Calculated properties

Task: estimate the DFT-r2SCAN result for P_Al in ScAl7N8 (Cm, No. 8) (an ordered alloy, on the 2a site with 4 N neighbours at a mean 1.91 Å).
Answer: P–N nearest-neighbour bond length for charge -4 1.88 Å and Δr(P) from the lattice site, q = -4 0.90 Å

Task: estimate the DFT-r2SCAN result for P on Al's site in YAl3N4 (Cm) (an ordered alloy, on the 2a site with 4 N neighbours at a mean 1.96 Å).
Answer: P–N nearest-neighbour bond length for charge +2 1.69 Å, Δr(P) from the lattice site, q = +2 0.16 Å, P–N nearest-neighbour bond length for charge 0 1.72 Å, Δr(P) from the lattice site, q = 0 0.36 Å, P–N nearest-neighbour bond length for charge -2 1.86 Å and Δr(P) from the lattice site, q = -2 0.51 Å

Q: What does DFT-r2SCAN give for P_i in w-AlN?
A: The P–N nearest-neighbour bond length for charge +5 is 1.65 Å, the P–N nearest-neighbour bond length for charge +3 is 1.73 Å, the P–N nearest-neighbour bond length for charge +1 is 1.72 Å, the P–N nearest-neighbour bond length for charge 0 is 1.65 Å and the P–N nearest-neighbour bond length for charge -1 is 1.72 Å.

Q: What does DFT-HSE06 give for P_i in wurtzite GaN (remark: the guest may have taken a host atom's site)?
A: The P–N nearest-neighbour bond length for charge +5 is 1.67 Å.